Formula  Theory  Remark  Result
a single Cr adatom on Si(111), with one H on each top Si atom  r2SCAN+rVV10  -  distance to the nearest H atom (at the easiest hop's saddle) 1.87 Å; height above the clean surface's outermost atom (at the easiest hop's saddle) -0.02 Å; magnitude of its Hirshfeld spin moment (at the easiest hop's saddle) 4.34 μB
single Cu adatom on 4H-SiC(0001), with one H on each top Si atom  r2SCAN+rVV10  -  distance to the nearest H atom (at its lowest site) 1.85 Å; height above the clean surface's outermost atom (at its lowest site) 0.78 Å; Bader charge (at its lowest site) 0.08 e; magnitude of its Hirshfeld spin moment (at its lowest site) 0.60 μB
a single W adatom on diamond(111), with one H on each top C atom  r2SCAN+rVV10  a lower site between the capping atoms may have been missed  distance to the nearest H atom (at the easiest hop's saddle) 2.49 Å; height above the clean surface's outermost atom (at the easiest hop's saddle) 2.15 Å; Bader charge (at the easiest hop's saddle) 0.04 e; magnitude of its Hirshfeld spin moment (at the easiest hop's saddle) 5.62 μB
single Ru adatom on θ-TaN(0001), with a full layer of NH in the places of the next N  rev-vdW-DF2  an idealized termination  distance to the nearest H atom (at the easiest hop's saddle) 1.62 Å; height above the clean surface's outermost atom (at the easiest hop's saddle) 0.34 Å; Bader charge (at the easiest hop's saddle) 0.61 e; magnitude of its Hirshfeld spin moment (at the easiest hop's saddle) 0.00 μB